Calculated properties

Crystal; Symmetry; Functional; Volume per atom [Å³/atom]
Ru2O3(SO4); P-1; r2SCAN+rVV10; 11.4
Ca2FeNbO6; P21/c; r²SCAN; 11.7
RbAgSnBi2; P-3m1; r²SCAN; 35.5
Y2VMoO6; P21/c; r2SCAN+U; 11.8
Ni5PtO8; Immm; r2SCAN+U; 10.4
CdMoS2; P-6m2; r²SCAN; 19.7
CrMnAsF; R-3m; r2SCAN+rVV10; 15.6
TaPd2Se4; P21/m; r2SCAN+rVV10; 19.6
Nb2SiO5; P63/mmc; r²SCAN; 10.9
LaWO5; P21/c; r2SCAN+rVV10; 12.9
In3SnGeSbAs2; R3m; r²SCAN; 30.2
InSiS; P-3m1; r2SCAN+rVV10; 24.2
Nb8Si; P-62m; r²SCAN; 17.7
Mn7As3; C2/m; r2SCAN+rVV10; 14.7
LaTh2Mn3C6; Amm2; PBEsol; 13.4
MnPdGe2; P21/m; r²SCAN; 15.7